Computed values

| Formula | Space group | System | Method | BTE-calculated mean phonon thermal conductivity κ_ph at 300 K using the r²SCAN functional [W/mK] | Lattice thermal conductivity along the least conductive direction at 300 K (r2SCAN) [W/mK] | κ_ph anisotropy ratio (max/min, 300 K, r2SCAN-BTE) | Average relative linewidth ⟨Γ/ω⟩ at 300 K from the r2SCAN phonon Boltzmann equation [%] | Coherence fraction κ_C/(κ_P + κ_C) at 300 K from r2SCAN BTE calculations [%] |
|---|---|---|---|---|---|---|---|---|
| BeNO2P | P21 | temperature: 300 | Boltzmann equation in r2SCAN | 58.71 | 48.6 | 1.36 | 0.40 | 0.00 |